* In2Ni2La [C2/m]: DFT (r2SCAN) r2SCAN electron-phonon resistivity at 300 K in the lowest-resistivity direction 20.59 uOhm cm
* Ti3TaC4 [Pm-3m]: DFT (r2SCAN) r2SCAN electron-phonon resistivity at 300 K in the lowest-resistivity direction 14.00 uOhm cm, r2SCAN electrical resistivity anisotropy ratio (max/min) 1.00, electrical resistivity due to phonon scattering at 77 K, calculated with Ziman's formula and the r2SCAN functional 0.90 uOhm cm, phonon-limited (1/ρ)(dρ/dT) at T = 300 K from r2SCAN 0.501 % per K, Drude relaxation time at 300 K (r2SCAN) 12.6 fs, unscreened plasma frequency ω_p from the r²SCAN functional 5.27 eV
* Ti4HfN4 [I4/m]: DFT (r2SCAN) r2SCAN electron-phonon resistivity at 300 K in the lowest-resistivity direction 37.44 uOhm cm
* Ca4Cu [C2/m]: DFT (r2SCAN) r2SCAN electron-phonon resistivity at 300 K in the lowest-resistivity direction 12.54 uOhm cm, r2SCAN electrical resistivity anisotropy ratio (max/min) 1.40, electrical resistivity due to phonon scattering at 77 K, calculated with Ziman's formula and the r2SCAN functional 2.87 uOhm cm, phonon-limited (1/ρ)(dρ/dT) at T = 300 K from r2SCAN 0.348 % per K, Drude relaxation time at 300 K (r2SCAN) 28.0 fs, unscreened plasma frequency ω_p from the r²SCAN functional 3.43 eV
* Sc6C2O3 [C2/m]: DFT (r2SCAN) r2SCAN electron-phonon resistivity at 300 K in the lowest-resistivity direction 20.18 uOhm cm, r2SCAN electrical resistivity anisotropy ratio (max/min) 1.50, electron-phonon resistivity at 77 K in the Ziman approximation 0.98 uOhm cm, phonon-limited (1/ρ)(dρ/dT) at T = 300 K from r2SCAN 0.478 % per K, Drude relaxation time at 300 K (r2SCAN) 18.0 fs, unscreened plasma frequency ω_p from the r²SCAN functional 3.42 eV
* GaZr3N [Cmcm]: DFT (r2SCAN) r2SCAN electron-phonon resistivity at 300 K in the lowest-resistivity direction 17.46 uOhm cm
* Ga4Mg7Sr3 [C2/m]: DFT (r2SCAN) r2SCAN electron-phonon resistivity at 300 K in the lowest-resistivity direction 29.73 uOhm cm
* Ru6Nb2B [Fm-3m]: DFT (r2SCAN) r2SCAN electron-phonon resistivity at 300 K in the lowest-resistivity direction 18.40 uOhm cm, r2SCAN electrical resistivity anisotropy ratio (max/min) 1.00, electrical resistivity due to phonon scattering at 77 K, calculated with Ziman's formula and the r2SCAN functional 2.33 uOhm cm, phonon-limited (1/ρ)(dρ/dT) at T = 300 K from r2SCAN 0.378 % per K, Drude relaxation time at 300 K (r2SCAN) 10.6 fs, unscreened plasma frequency ω_p from the r²SCAN functional 5.01 eV